DFT results

Sb impurity in Ag at 290 °C and −0.2 GPa
functional: GGA-PBEsol
remark: positive pressure is hydrostatic tension
Ω_rel of the solute: 6.74 Å³
jump-rate prefactor: 2.10 THz